{"formula": "zinc-blende InP", "sg": "F-43m", "case": "P on In's site next to P on In's site, charge 0, atom: P with 4 P at 2.25 to 2.82 Å, part of the defect", "xc": "HSE06 ΔSCF on r2SCAN geometries", "remark": "such values missed their lab check, which had only other elements; one k-point can split like atoms by about 0.3 eV", "ΔEB(P 2p) relative to the perfect crystal [eV]": 1.82}